Simulation summary

We ran unimolecular rate theory on PBE0-D3(BJ) on gaseous Cu(P(CH3)3)Cp (10 Pa in N2 carrier gas at 100 Pa) (remark: the same calculation in ωB97M-V missed its lab check on main-group rates) and found that its log10 of an upper bound on the total one-step unimolecular decomposition rate in s⁻¹ (100 °C) is -13.6, its log10 of an upper bound on the total one-step unimolecular decomposition rate in s⁻¹ (200 °C) is -7.0, its log10 of an upper bound on the total one-step unimolecular decomposition rate in s⁻¹ (300 °C) is -2.7, its log10 of an upper bound on the total one-step unimolecular decomposition rate in s⁻¹ (400 °C) is 0.3 and its temperature at which an upper bound on the total one-step unimolecular decomposition rate reaches 0.01 s⁻¹ is 320 °C.
When gaseous RhCl(CO)2 (10 Pa in N2 carrier gas at 100 Pa) is calculated with unimolecular rate theory on ωB97M-V//PBE0-D3(BJ) (remark: this method missed its lab check on main-group rates; faster routes may be missing), the log10 of an upper bound on the total one-step unimolecular decomposition rate in s⁻¹ (100 °C) is -9.1, the log10 of an upper bound on the total one-step unimolecular decomposition rate in s⁻¹ (200 °C) is -3.2, the log10 of an upper bound on the total one-step unimolecular decomposition rate in s⁻¹ (300 °C) is 0.6 and the log10 of an upper bound on the total one-step unimolecular decomposition rate in s⁻¹ (400 °C) is 3.3.